Computed values

[DFT (r2SCAN)] Sc_Hf defect near the interface between amorphous HfO2 and the amorphous InGaZn4O7 beneath it, a-HfO2 side, 0.7 Å from interface 1, site with 5 O nearest neighbors (remark: one site in one model; a metastable level in HSE06; involves a charge at which the stack's own anions bond to each other; the same calculation in HSE06 missed its lab check): thermodynamic charge-state transition energy (+1/0) measured from the valence band top of amorphous InGaZn4O7 = 0.49 eV